First-principles data

Task: estimate the DFT-r2SCAN result for Ba2Hf3O8 (C2/m).
Answer: shear modulus (Hill average) 43.05 GPa, Young's modulus (Hill average) 114.7 GPa, Poisson's ratio (Hill average) 0.333, longitudinal speed of sound in a polycrystal 4.827 km/s, transverse speed of sound in a polycrystal 2.418 km/s and elastic Debye temperature 318.6 K

Q: What does EAM (force field) give for Co<sub>2</sub>Pd<sub>7</sub>Ni<sub>5</sub> (P3m1, no. 156)?
A: The shear modulus (Hill average) is 50.08 GPa, the Young's modulus (Hill average) is 135.8 GPa, the elastic constant C11 is 243.7 GPa, the elastic constant C12 is 142.3 GPa, the elastic constant C13 is 102.4 GPa and the elastic constant C33 is 241.3 GPa.

Q: What does PET-OMAD-S (machine-learned potential) give for TaV<sub>5</sub>C<sub>6</sub> (C2/m, no. 12)?
A: The shear modulus (Hill average) is 167.3 GPa, the Young's modulus (Hill average) is 420.6 GPa, the Poisson's ratio (Hill average) is 0.257, the longitudinal speed of sound in a polycrystal is 8.160 km/s, the transverse speed of sound in a polycrystal is 4.666 km/s and the elastic Debye temperature is 738.2 K.

Task: estimate the PET-OMat-S (machine-learned potential) result for Ca2CoWO6 (Fm-3m).
Answer: shear modulus (Hill average) 64.46 GPa, Young's modulus (Hill average) 168.9 GPa, elastic constant C11 246.7 GPa, elastic constant C12 99.48 GPa, elastic constant C44 58.99 GPa and highest zone-centre vibration of the computed cell 877.2 cm⁻¹

Task: estimate the DFT-r2SCAN result for ScAl4As3Se3 (Pmm2).
Answer: shear modulus (Hill average) 19.83 GPa, Young's modulus (Hill average) 52.13 GPa, energy of mixing from Al5As3Se3 and Sc5As3Se3 in the Pmm2 structure 57.35 meV/atom, Poisson's ratio (Hill average) 0.315, longitudinal speed of sound in a polycrystal 4.476 km/s and transverse speed of sound in a polycrystal 2.328 km/s

Task: estimate the MACE-MPA-0 (machine-learned potential) result for Sc<sub>5</sub>IrIn<sub>4</sub> (P4/mmm, no. 123).
Answer: shear modulus (Hill average) 35.97 GPa, Young's modulus (Hill average) 92.29 GPa, elastic constant C11 111.5 GPa, elastic constant C12 38.12 GPa, elastic constant C13 62.11 GPa and elastic constant C33 89.65 GPa

Q: What does PET-OMat-S (machine-learned potential) give for HfZr4In (P2/m)?
A: The shear modulus (Hill average) is 31.34 GPa, the Young's modulus (Hill average) is 84.28 GPa, the Poisson's ratio (Hill average) is 0.344, the longitudinal speed of sound in a polycrystal is 4.054 km/s, the transverse speed of sound in a polycrystal is 1.975 km/s and the elastic Debye temperature is 233.4 K.

Task: estimate the PET-OMat-S (machine-learned potential) result for YRhBi<sub>2</sub> (C2/m, no. 12).
Answer: shear modulus (Hill average) 9.55 GPa, Young's modulus (Hill average) 27.10 GPa, Poisson's ratio (Hill average) 0.420, longitudinal speed of sound in a polycrystal 2.626 km/s, transverse speed of sound in a polycrystal 0.978 km/s and elastic Debye temperature 112.5 K

Q: What does PET-OMat-S (machine-learned potential) give for Ta4Pt4Al3In (P-43m)?
A: The shear modulus (Hill average) is 70.73 GPa, the Young's modulus (Hill average) is 186.2 GPa, the highest zone-centre vibration of the computed cell is 313.7 cm⁻¹, the energy of mixing from TaPtAl and TaPtIn in the F-43m structure is 7.058 meV/atom, the Poisson's ratio (Hill average) is 0.316 and the longitudinal speed of sound in a polycrystal is 4.619 km/s.

Task: estimate the DFT-HSE06 result for Ag<sub>2</sub>Zn<sub>2</sub>AlGaSe<sub>6</sub> (P1, no. 1).
Answer: shear modulus (Hill average) 22.43 GPa, Young's modulus (Hill average) 59.50 GPa, energy of mixing from AgZnGaSe3 and AgZnAlSe3 in the Cm structure 0.258 meV/atom, Poisson's ratio (Hill average) 0.326, longitudinal speed of sound in a polycrystal 4.088 km/s and transverse speed of sound in a polycrystal 2.077 km/s

Q: What does PET-OMAD-S+D3(BJ) (machine-learned potential) give for GeGaSbSe (P3m1) (remark: doubtful: it relaxed to a cell whose proportions differ from the given one's by over 8%)?
A: The shear modulus (Hill average) is 25.10 GPa, the Young's modulus (Hill average) is 62.46 GPa, the elastic constant C11 is 93.75 GPa, the elastic constant C12 is 26.04 GPa, the elastic constant C13 is 24.27 GPa and the elastic constant C33 is 48.51 GPa.

Task: estimate the MACE-MPA-0 (machine-learned potential) result for HfZr5In6 (Immm).
Answer: shear modulus (Hill average) 48.33 GPa, Young's modulus (Hill average) 125.4 GPa, Poisson's ratio (Hill average) 0.297, longitudinal speed of sound in a polycrystal 4.494 km/s, transverse speed of sound in a polycrystal 2.415 km/s and elastic Debye temperature 286.1 K

Q: What does DFT-PBEsol give for In4P3As (I212121)?
A: The shear modulus (Hill average) is 30.78 GPa, the Young's modulus (Hill average) is 79.55 GPa, the Poisson's ratio (Hill average) is 0.292 and the Vickers hardness (empirical estimate) is 4.647 GPa.

Q: What does PET-OMat-S (machine-learned potential) give for W<sub>3</sub>RuIr<sub>2</sub> (P4/mmm, no. 123)?
A: The shear modulus (Hill average) is 161.5 GPa, the Young's modulus (Hill average) is 414.3 GPa, the elastic constant C11 is 605.2 GPa, the elastic constant C12 is 110.0 GPa, the elastic constant C13 is 229.8 GPa and the elastic constant C33 is 509.6 GPa.

Q: What does DFT-PBEsol give for Pb<sub>4</sub>Cd<sub>3</sub>S<sub>5</sub>Te<sub>2</sub> (Cm, no. 8)?
A: The shear modulus (Hill average) is 23.87 GPa, the Young's modulus (Hill average) is 62.72 GPa and the Poisson's ratio (Hill average) is 0.314.

Task: estimate the MACE-MPA-0 (machine-learned potential) result for CoIrAl2O8 (Immm).
Answer: shear modulus (Hill average) 72.13 GPa, Young's modulus (Hill average) 186.6 GPa, highest zone-centre vibration of the computed cell 731.0 cm⁻¹, energy of mixing from IrAlO4 and CoAlO4 in the Cmmm structure -51.27 meV/atom, Poisson's ratio (Hill average) 0.293 and longitudinal speed of sound in a polycrystal 6.344 km/s

Q: What does PET-MAD-S 1.6 (machine-learned potential) give for Pd<sub>4</sub>Ge (Cmmm, no. 65)?
A: The shear modulus (Hill average) is 50.78 GPa, the Young's modulus (Hill average) is 136.7 GPa, the Poisson's ratio (Hill average) is 0.346, the longitudinal speed of sound in a polycrystal is 4.536 km/s, the transverse speed of sound in a polycrystal is 2.203 km/s and the elastic Debye temperature is 293.6 K.

Task: estimate the SevenNet-0 (machine-learned potential) result for AgAlSnSe<sub>4</sub> (Imma, no. 74).
Answer: shear modulus (Hill average) 13.46 GPa, Young's modulus (Hill average) 37.39 GPa, Poisson's ratio (Hill average) 0.389, longitudinal speed of sound in a polycrystal 3.685 km/s, transverse speed of sound in a polycrystal 1.571 km/s and elastic Debye temperature 181.4 K

Q: What does SevenNet-l3i5 (machine-learned potential) give for Co2Cu3Al2 (R3m)?
A: The shear modulus (Hill average) is 51.46 GPa, the Young's modulus (Hill average) is 140.3 GPa, the elastic constant C11 is 237.5 GPa, the elastic constant C12 is 135.0 GPa, the elastic constant C13 is 122.4 GPa and the elastic constant C33 is 310.1 GPa.

Task: estimate the SevenNet-0 (machine-learned potential) result for TaTiRu<sub>6</sub> (Pmm2, no. 25).
Answer: shear modulus (Hill average) 30.41 GPa, Young's modulus (Hill average) 87.67 GPa, highest zone-centre vibration of the computed cell 199.7 cm⁻¹, Poisson's ratio (Hill average) 0.442, longitudinal speed of sound in a polycrystal 4.954 km/s and transverse speed of sound in a polycrystal 1.602 km/s

Q: What does SevenNet-l3i5+D3(BJ) (machine-learned potential) give for Sb<sub>2</sub>SnSe<sub>5</sub> (P1, no. 1)?
A: The shear modulus (Hill average) is 5.19 GPa, the Young's modulus (Hill average) is 13.75 GPa, the Poisson's ratio (Hill average) is 0.323, the longitudinal speed of sound in a polycrystal is 1.990 km/s, the transverse speed of sound in a polycrystal is 1.017 km/s and the elastic Debye temperature is 107.6 K.

Q: What does DFT-PBEsol give for ZrGe2O6 (P-31m)?
A: The shear modulus (Hill average) is 117.9 GPa, the Young's modulus (Hill average) is 301.0 GPa, the elastic constant C11 is 398.4 GPa, the elastic constant C12 is 163.8 GPa and the elastic constant C13 is 152.0 GPa.

Q: What does MACE-MPA-0 (machine-learned potential) give for Mo<sub>2</sub>N<sub>3</sub> (Cm, no. 8)?
A: The shear modulus (Hill average) is 91.44 GPa, the Young's modulus (Hill average) is 235.4 GPa, the Poisson's ratio (Hill average) is 0.287, the longitudinal speed of sound in a polycrystal is 6.629 km/s, the transverse speed of sound in a polycrystal is 3.623 km/s and the elastic Debye temperature is 538.4 K.

Task: estimate the PET-OMat-S+D3(BJ) (machine-learned potential) result for MgAlGaSe<sub>2</sub>Te<sub>2</sub> (C2, no. 5).
Answer: shear modulus (Hill average) 17.31 GPa, Young's modulus (Hill average) 44.19 GPa, highest zone-centre vibration of the computed cell 342.6 cm⁻¹, energy of mixing from MgGa2Se2Te2 and MgAl2Se2Te2 in the C2 structure 1.550 meV/atom, Poisson's ratio (Hill average) 0.276 and longitudinal speed of sound in a polycrystal 3.524 km/s